Computed values

monoclinic HfZr<sub>2</sub>S<sub>2</sub>Te<sub>3</sub>Se in Cm, No. 8
functional: rVV10
enthalpy of formation: -1.18 eV/atom

Fe3Pt4Ni2 in C2/m
functional: HSE06
magnetization M: 1.49 μB/atom

rh-In<sub>2</sub>O<sub>3</sub>, Cu substitutional on In, Cu doping level: 25%
functional: PBEsol+DMFT
maximum PM-phase persistent d-shell moment: 1.602 μB
maximum instantaneous local moment of a d shell: 1.687 μB

Pd<sub>6</sub>AuZn<sub>2</sub> intermetallic, (010) film, t<sub>film</sub> ≈ 11 Å, surface ∥ parent {001}_tet, Ni replacing the outermost Pd
functional: PBEsol
computed E<sub>g</sub>: 0.00 eV

tetragonal K<sub>3</sub>NO<sub>3</sub> in I4cm, No. 108
functional: HSE06
computed maximum bandgap in the neighbourhood of the Fermi energy: 2.033 eV
computed E<sub>LUMO</sub> − E<sub>HOMO</sub>: 1.308 eV

tetragonal BaCaPt intermetallic in P4/nmm, No. 129
functional: PBEsol
enthalpy of formation: -0.63 eV/atom

cubic HfRhCuAl intermetallic in F-43m, No. 216
functional: PBEsol
density of states N(E) averaged over approximately E<sub>F</sub> ± 0.4 eV: 0.567 states/eV per atom

VPt4S3Se7 in Cm
functional: rVV10
enthalpy of formation: -0.41 eV/atom

hexagonal Au<sub>3</sub>Ag<sub>2</sub>In<sub>3</sub> intermetallic in P6<sub>3</sub>/mcm, No. 193, Ni substitutional on Ag, 1/8 substitution
functional: PBEsol
substitutional energy: 0.55 eV

Pd<sub>2</sub>Ni intermetallic, (001) film, t<sub>film</sub> ≈ 12 Å, surface ∥ parent {110}_cubic, outermost Pd → Cu
functional: PBEsol
density of states N(E) averaged over approximately E<sub>F</sub> ± 0.2 eV: 1.432 states/eV per atom
spin polarisation in the vicinity of the Fermi level: -68.78 %
largest local magnetic moment (spin contribution): 0.841 μB

tetragonal strontium tin antimonide Sr<sub>2</sub>SnSb<sub>2</sub> in P4/mbm, No. 127, (100) face, 12.3-Å-thick slab
functional: MS-B86bl
remark: doubtful
density of states N(E) averaged over approximately E<sub>F</sub> ± 0.2 eV: 0.240 states/eV per atom

RhPtCu2 in R3m, (11-20) surface, 5.3 Å film
functional: PET-OMAD-S (machine-learned potential)
γ<sub>surf</sub>: 2.23 J m-2

trigonal calcium nickel zinc antimonide Ca<sub>3</sub>Ni<sub>2</sub>Zn<sub>2</sub>Sb<sub>4</sub> in P-3m1, No. 164, Hg substitutional on Zn, 1/6 substitution
functional: r2SCAN+SOC
remark: doubtful: it includes the strain energy of another functional's geometry
substitutional energy: 0.55 eV

orthorhombic TiNbMo<sub>6</sub> intermetallic in Amm2, No. 38, neutral Mo vacancy defect (site 1 of 4), periodic cell with 32 atoms
functional: HSE06
density of states N(E) averaged over approximately E<sub>F</sub> ± 0.4 eV: 0.612 states/eV per atom

hexagonal barium palladium silicide BaPd<sub>6</sub>Si<sub>4</sub> in P-6m2, No. 187
functional: r2SCAN+SOC
density of states N(E) averaged over approximately E<sub>F</sub> ± 0.4 eV: 0.388 states/eV per atom

monoclinic Au<sub>5</sub>In<sub>2</sub> intermetallic in C2/c, No. 15
functional: mBEEF
remark: doubtful: it includes the strain energy of another functional's geometry
enthalpy of formation: -0.17 eV/atom

SnAu intermetallic, (110) film, thickness ~15 Å, Bi replacing the outermost Sn atoms
functional: r2SCAN
work function Φ: 4.23 eV

monoclinic Ca<sub>2</sub>Pd<sub>2</sub>Zn intermetallic in C2/m, No. 12
functional: TASK
density of states N(E) averaged over approximately E<sub>F</sub> ± 0.4 eV: 0.365 states/eV per atom

monoclinic Sn<sub>2</sub>Ge<sub>2</sub>S<sub>3</sub>Se<sub>5</sub> in Pm, No. 6
functional: r2SCAN+rVV10
remark: doubtful
directional harmonic mean hole mass ⟨1/m<sub>h</sub>*⟩⁻¹: 0.465 m_0

monoclinic ordered PbS<sub>0.2</sub>Te<sub>0.8</sub> in C2/m, No. 12, neutral Pb vacancy defect (site 2 of 3), periodic cell with 30 atoms
functional: PBEsol
computed maximum bandgap in the neighbourhood of the Fermi energy: 0.838 eV
computed E<sub>LUMO</sub> − E<sub>HOMO</sub>: 0.000 eV

tetragonal ordered AlP<sub>0.5</sub>As<sub>0.5</sub> in P4/mmm, No. 123
functional: GFN1-xTB (tight binding)
average volume per atom: 16.7 Å³/atom

EuCl2 in Pnma
functional: PBEsol
magnetization M: 2.33 μB/atom

orthorhombic NiPt<sub>2</sub>Ag<sub>5</sub> intermetallic in Cmmm, No. 65
functional: PBEsol
magnetization M: 0.04 μB/atom

inverse Heusler Fe<sub>2</sub>CoSi, (110) face, 5.9-Å-thick slab
functional: optB88-vdW
remark: doubtful: it includes the strain energy of another functional's geometry
γ<sub>surf</sub>: 2.46 J m-2

monoclinic Hf<sub>6</sub>Ta<sub>4</sub>AlGaC<sub>4</sub> in Cm, No. 8
functional: r2SCAN
enthalpy of formation: -0.59 eV/atom

FeCo4, (0001) film, about 8 Å thick ({111} on the underlying cubic axes), with Ni for the outermost Co
functional: PBEsol
computed E<sub>g</sub>: 0.00 eV

CaAl2SiO6 in Cc, Zn substituting for Al (4-fold site), 1 in 8
functional: HSE06
substitutional energy: 6.80 eV

tetragonal Ta<sub>4</sub>WRu intermetallic in P4/mmm, No. 123, (110) face, 4.5-Å-thick slab
functional: MS-B86bl
remark: doubtful: it includes the strain energy of another functional's geometry
γ<sub>surf</sub>: 2.84 J m-2

orthorhombic lanthanum platinum silicide LaPtSi<sub>2</sub> in Cmcm, No. 63, neutral Si vacancy defect (3-fold site), periodic cell with 32 atoms
functional: AM05
density of states N(E) averaged over approximately E<sub>F</sub> ± 0.4 eV: 0.389 states/eV per atom

Ba5Ga5Sn in P-6m2, neutral Ba interstitial, 33-atom cell
functional: PBEsol
density of states N(E) averaged over approximately E<sub>F</sub> ± 0.4 eV: 0.403 states/eV per atom

trigonal zirconium vanadium molybdenum nitride ZrV<sub>3</sub>Mo<sub>2</sub>N<sub>6</sub> in P3m1, No. 156
functional: HSE06
enthalpy of formation: -0.84 eV/atom

monoclinic Rh<sub>6</sub>CoPt<sub>2</sub> intermetallic in C2/m, No. 12, (100) face, 10.8-Å-thick slab
functional: r2SCAN
mean distance to the closest neighbouring atom: 2.607 Å
film thickness measured between the outermost atomic centers: 9.943 Å
shortest interatomic contact: 2.517 Å